Compound	Space group	Case	Method	Remark	Maximum zone-center phonon frequency (no LO-TO splitting) [cm-1]
β-MoGe2	I4/mmm	+1.6% uniaxial strain along [001]	HSEsol	without LO-TO splitting	273